First-principles data

optB88-vdW on rev-vdW-DF2 geometries run on clean Co(0001), ordered monolayer of the alkyne C12H5F17 (R-C≡CH → RCC* + ½ H2, R = 1H,1H,2H,2H-perfluorodecyl), 3.81 molecules/nm², 2 per cell (remark: not checked against measurements; uncertain by about 0.2 μB) finished: m_spin(coated FM slab) − m_spin(uncoated FM slab) = -1.8 μB per molecule
optB88-vdW on rev-vdW-DF2 geometries run on clean Ni(111), ordered monolayer of the phosphonic acid C12H11O3P (R-PO(OH)2 → RPO3H* + ½ H2, R = biphenyl-4-yl), 3.85 molecules/nm², 2 per cell (remark: not checked against measurements; uncertain by about 0.2 μB) finished: m_spin(coated FM slab) − m_spin(uncoated FM slab) = 0.2 μB per molecule